First-principles data

Formula	System	Method	Remark	Bader charge of V [e]	Bader volume of V [Å³]	Magnetic moment of V [μB]	Distance from V to its nearest atom [Å]
vanadium in place of an titanium atom in amorphous Ti35Al15N50	site-averaged	r2SCAN meta-GGA	a learned potential made the glass	1.52	9.6	1.20	1.94